Task: estimate the HISS result for a Si dangling bond (backed by three O) near the interface of SiO2 on Si0.5Ge0.5(001) strained to Si (3.6 Å into the amorphous SiO2 from interface 2, total charge 0, reaction: Si• + H2S → Si-SH + H) (remark: one path at one site in one model; not checked against measurements).
Answer: IS energy referenced to the separated reactants, neutral dangling bond and gas-phase H2S 0.07 eV, energy of the transition state with respect to the neutral dangling bond plus free H2S 0.28 eV and relative energy of the final state (zero: separated neutral dangling bond and H2S gas molecule) 0.12 eV